{"formula": "cubic Cu", "sg": "Fm-3m, No. 225", "case": "Mo_Cu–Cl_Cu defect pair, 108-site supercell, 3.96 Å apart, on lattice sites 3.57 Å apart, sharing no host neighbours", "xc": "r2SCAN", "change in total relaxation volume on association of the two defects [Å³]": 0.8, "greatest distance moved by a host atom [angstrom]": 0.12, "q_Bader(Mo) [e]": 0.52, "d_min(Mo-Cu) [angstrom]": 2.56, "Mo off-site displacement [angstrom]": 0.03, "q_Bader(Cl) [e]": -0.60}